{"compound": "Mo2Ge", "space_group": "P4/nmm", "method": "LDA", "energy of formation [eV per atom]": -0.03}
{"compound": "1T-TiS2", "space_group": "P-3m1", "system": "+2% uniaxial strain along [11-20], other dimensions held", "method": "GFN1-xTB (tight binding)", "remark": "doubtful: it relaxed to a cell whose proportions differ from the given one's by over 8%; without LO-TO splitting", "top optical phonon [cm⁻¹]": 307}
{"compound": "ZnSc2In", "space_group": "Cmcm", "method": "PET-OMAD-S (machine-learned potential)", "energy of formation [eV per atom]": -0.44}
{"compound": "Zr2TaN3", "space_group": "Immm", "method": "HSE06", "volume [Å³ per atom]": 11.4}
{"compound": "MgCu2Zn", "space_group": "Cmmm", "system": "constrained to the MgPd2Zn lattice", "method": "HSE06", "theoretical band gap [eV]": 0.00}
{"compound": "Ba3SiSe5", "space_group": "I4/mcm", "method": "PBEsol", "mean electron mass [electron masses]": 0.50}
{"compound": "stannite CuZn2InS4", "system": "+2.4% uniaxial deformation along [110], cell otherwise fixed", "method": "HSE06", "theoretical smallest direct gap [eV]": 1.942, "energy relative to the unstrained cell [meV/atom]": 4.337, "uniaxial stress, positive in tension [GPa]": 2.741}
{"compound": "In4GaP4Sb", "space_group": "Imm2", "system": "under 3 GPa", "method": "GFN1-xTB (tight binding)", "remark": "without LO-TO splitting", "top optical phonon [cm⁻¹]": 377}
{"compound": "ZnSc2HfO6", "space_group": "R-3", "method": "DD-PBE0+SOC", "theoretical smallest direct gap [eV]": 6.876}
{"compound": "Pb6SSe5", "space_group": "C2/m", "system": "+1% biaxial strain in the (100) plane", "method": "GFN1-xTB (tight binding)", "volume [Å³ per atom]": 25.6}
{"compound": "Pt2Al3", "space_group": "I4/mmm", "system": "constrained to the Ru2Al3 lattice", "method": "HSEsol", "remark": "without LO-TO splitting", "top optical phonon [cm⁻¹]": 404}
{"compound": "AlGa5Te6", "space_group": "Cm", "method": "r2SCAN+D3(BJ)", "mean distance from Ga to its 4 nearest neighbours [Å]": 2.609, "mean distance from Al to its 4 nearest neighbours [Å]": 2.621}